SrRh2O4 (P2/c) | harmonic phonons in HSE06 (as a correction to r2SCAN's) | average phonon frequency (HSE06) 374 cm-1 | ZPE (HSE06) 69.6 meV/atom | HSE06-calculated lowest vibrational frequency among modes that double the unit cell (negative for an unstable mode) 26 cm-1 | upper limit of the phonon spectrum calculated with HSE06 678 cm-1 | average force constant of strontium (HSE06) 116 N/m | HSE06 Sr-projected mean phonon frequency 136 cm-1